First-principles data

Q: What does PET-OMAD-S (machine-learned potential) give for CuAu-ordered copper indium sulfide in P$\bar{4}$m2, No. 115?
A: The shear modulus (Hill average) is 23.48 GPa, the Young's modulus (Hill average) is 63.62 GPa, the elastic constant C11 is 118.3 GPa, the elastic constant C12 is 39.96 GPa, the elastic constant C13 is 62.59 GPa and the elastic constant C33 is 89.72 GPa.

Task: estimate the MACE-MPA-0 (machine-learned potential) result for monoclinic ordered W$_{0.5}$Mo$_{0.5}$Al in Pm, No. 6.
Answer: shear modulus (Hill average) 73.00 GPa, Young's modulus (Hill average) 196.2 GPa, Poisson's ratio (Hill average) 0.343, longitudinal speed of sound in a polycrystal 5.779 km/s, transverse speed of sound in a polycrystal 2.822 km/s and elastic Debye temperature 381.7 K

Task: estimate the PET-OMAD-S+D3(BJ) (machine-learned potential) result for rhombohedral Sc$_2$SSe$_2$ in R$\bar{3}$m, No. 166.
Answer: shear modulus (Hill average) 33.46 GPa, Young's modulus (Hill average) 81.94 GPa, elastic constant C11 115.3 GPa, elastic constant C12 24.44 GPa, elastic constant C13 22.39 GPa and elastic constant C33 82.60 GPa

Task: estimate the MACE-MPA-0 (machine-learned potential) result for tetragonal AuAsO$_4$ in I$\bar{4}$, No. 82.
Answer: shear modulus (Hill average) 28.17 GPa, Young's modulus (Hill average) 67.18 GPa, elastic constant C11 132.7 GPa, elastic constant C12 -31.17 GPa, elastic constant C13 23.91 GPa and elastic constant C33 42.55 GPa

Q: What does SG4 give for Li2ZnBr3Cl in Cm?
A: The shear modulus (Hill average) is 5.81 GPa, the Young's modulus (Hill average) is 15.18 GPa, the highest zone-centre vibration of the computed cell is 343.5 cm⁻¹, the energy of mixing from Li2ZnBr4 and Li2ZnCl4 in the P-42m structure is 1.277 meV/atom, the Poisson's ratio (Hill average) is 0.308 and the longitudinal speed of sound in a polycrystal is 2.555 km/s.

Q: What does SevenNet-l3i5 (machine-learned potential) give for tetragonal AuRb$_5$O$_2$Te in P4/mmm, No. 123?
A: The shear modulus (Hill average) is 8.23 GPa, the Young's modulus (Hill average) is 21.67 GPa, the elastic constant C11 is 33.98 GPa, the elastic constant C12 is 8.10 GPa, the elastic constant C13 is 12.15 GPa and the elastic constant C33 is 47.87 GPa.

Task: estimate the PET-OMAD-S (machine-learned potential) result for Cs2MgBr4 in I4/mmm.
Answer: shear modulus (Hill average) 7.64 GPa, Young's modulus (Hill average) 19.95 GPa, elastic constant C11 33.57 GPa, elastic constant C12 8.41 GPa, elastic constant C13 9.37 GPa and elastic constant C33 32.75 GPa

Q: What does DFT (PBEsol) give for orthorhombic GaAl$_3$C$_2$O$_2$ in Fmm2, No. 42?
A: The shear modulus (Hill average) is 87.51 GPa, the Young's modulus (Hill average) is 219.0 GPa, the highest zone-centre vibration of the computed cell is 802.4 cm⁻¹, the energy of mixing from Al2CO and Ga2CO in the P-4m2 structure is -12.31 meV/atom, the Poisson's ratio (Hill average) is 0.251 and the longitudinal speed of sound in a polycrystal is 8.376 km/s.

Task: estimate the Stillinger-Weber (force field) result for trigonal Zn$_2$HgCdTe$_4$ in P3m1, No. 156.
Answer: shear modulus (Hill average) 19.01 GPa, Young's modulus (Hill average) 50.43 GPa, elastic constant C11 80.51 GPa, elastic constant C12 37.82 GPa, elastic constant C13 31.97 GPa and elastic constant C33 72.38 GPa

Q: What does PET-OMAD-S+D3(BJ) (machine-learned potential) give for Cu2GaAlTe4 in I-42m?
A: The shear modulus (Hill average) is 21.70 GPa, the Young's modulus (Hill average) is 58.14 GPa, the elastic constant C11 is 77.54 GPa, the elastic constant C12 is 52.08 GPa, the elastic constant C13 is 51.50 GPa and the elastic constant C33 is 78.16 GPa.

Q: What does PET-MAD-S 1.6 (machine-learned potential) give for trigonal Sc$_2$YLi$_3$S$_3$Te$_3$ in P31m, No. 157?
A: The shear modulus (Hill average) is 19.43 GPa, the Young's modulus (Hill average) is 50.64 GPa, the highest zone-centre vibration of the computed cell is 392.9 cm⁻¹, the energy of mixing from LiYSTe and LiScSTe in the P3m1 structure is 2.360 meV/atom, the Poisson's ratio (Hill average) is 0.303 and the longitudinal speed of sound in a polycrystal is 4.257 km/s.

Q: What does HISS give for ZnCdAl4O8 in C2/m?
A: The shear modulus (Hill average) is 107.5 GPa, the Young's modulus (Hill average) is 277.3 GPa, the highest zone-centre vibration of the computed cell is 773.1 cm⁻¹, the Poisson's ratio (Hill average) is 0.290, the longitudinal speed of sound in a polycrystal is 8.551 km/s and the transverse speed of sound in a polycrystal is 4.649 km/s.

Q: What does SevenNet-l3i5 (machine-learned potential) give for rhombohedral Ir$_4$Ru in R$\bar{3}$m, No. 166?
A: The shear modulus (Hill average) is 122.6 GPa, the Young's modulus (Hill average) is 329.4 GPa, the elastic constant C11 is 544.2 GPa, the elastic constant C12 is 268.6 GPa, the elastic constant C13 is 239.1 GPa and the elastic constant C33 is 580.7 GPa.

Q: What does DFT-LDA give for Ag4PbSiS6 in Cm?
A: The shear modulus (Hill average) is 13.82 GPa, the Young's modulus (Hill average) is 38.55 GPa, the highest zone-centre vibration of the computed cell is 526.8 cm⁻¹, the energy of mixing from Ag2PbS3 and Ag2SiS3 in the Cmc21 structure is 4.581 meV/atom, the Poisson's ratio (Hill average) is 0.395 and the longitudinal speed of sound in a polycrystal is 3.817 km/s.

Q: What does SevenNet-0 (machine-learned potential) give for monoclinic HgLi$_2$SiS$_3$Se in Cm, No. 8?
A: The shear modulus (Hill average) is 14.12 GPa, the Young's modulus (Hill average) is 36.76 GPa, the Poisson's ratio (Hill average) is 0.302, the longitudinal speed of sound in a polycrystal is 3.563 km/s, the transverse speed of sound in a polycrystal is 1.899 km/s and the elastic Debye temperature is 224.9 K.

Task: estimate the PET-OMAD-S (machine-learned potential) result for Pt2CuAl6 in P-3m1.
Answer: shear modulus (Hill average) 42.17 GPa, Young's modulus (Hill average) 112.2 GPa, elastic constant C11 166.6 GPa, elastic constant C12 80.32 GPa, elastic constant C13 77.24 GPa and elastic constant C33 186.5 GPa